Calculated properties

Compound  Symmetry  Theory  net magnetization [μ_B/atom]
Fe1 K2 Ni1 O4  I-4  r2SCAN  0.25
Cd1 Te4 Ti1 Tl2  I-42m  r2SCAN+rVV10  0.00
KAgF4 (potassium tetrafluoroargentate(III))  I4/mcm  r2SCAN+rVV10  0.00
LiIr  Fd-3m  PBE  0.00
Ba1 O2 V1  P4/mmm  r2SCAN+U  0.00
C4 K4 Ni1 Pd1  P-3m1  r2SCAN+rVV10  0.00
Cl2 Mn2 O1  F222  r2SCAN  0.00
SrZr2N2I4  P21/m  r2SCAN+rVV10  0.00